compound  symmetry  functional  result
Ge53Ti  F-43m  r2SCAN  enthalpy of formation 0.0 eV per atom
AuLaTe2  Pbcm  r2SCAN  enthalpy of formation -1.2 eV per atom
ordered Ba0.5Ca0.5O2  P-1  r2SCAN  density 4.42 g/cc; formation energy ΔEcp relative to the most competing phases 73 meV atom⁻¹; atomization energy per atom 4.61 eV per atom
BiLiNa(102) slab  Pmmn  r2SCAN+rVV10  workfunction 3.8 eV